{"compound": "Ca₂SiTeSe₃", "space_group": "Amm2", "method": "DFT (PBEsol)", "crystallographic density Dx [g/cm^3]": 4.071, "mean distance to the closest neighbouring atom [Å]": 2.658, "a [Å]": 3.868, "unit-cell edge length b [Å]": 12.00, "c-axis lattice parameter [Å]": 8.311, "average distance from Se to the nearest atom [Å]": 2.535}
{"compound": "Cu₄P₄As₃N₅", "space_group": "P1", "method": "r2SCAN meta-GGA", "crystallographic density Dx [g/cm^3]": 5.107, "mean distance to the closest neighbouring atom [Å]": 1.857, "a [Å]": 5.248, "unit-cell edge length b [Å]": 5.796, "c-axis lattice parameter [Å]": 7.337, "mean nearest-neighbour (NN) distance of nitrogen for a coordination number of 2 [Å]": 1.653}
{"compound": "Ag6Ga4Al2Se9S3", "space_group": "P1", "method": "r2SCAN meta-GGA", "crystallographic density Dx [g/cm^3]": 5.197, "mean distance to the closest neighbouring atom [Å]": 2.390, "a [Å]": 5.880, "unit-cell edge length b [Å]": 5.998, "c-axis lattice parameter [Å]": 16.71, "mean nearest-neighbour (NN) distance of selenium for a coordination number of 4 [Å]": 2.540}
{"compound": "MoWVSe₆", "space_group": "Cm", "method": "r2SCAN+D3(BJ)", "crystallographic density Dx [g/cm^3]": 7.287, "mean distance to the closest neighbouring atom [Å]": 2.501, "a [Å]": 13.01, "unit-cell edge length b [Å]": 3.306, "c-axis lattice parameter [Å]": 9.989, "β (conventional cell) [deg]": 121.4}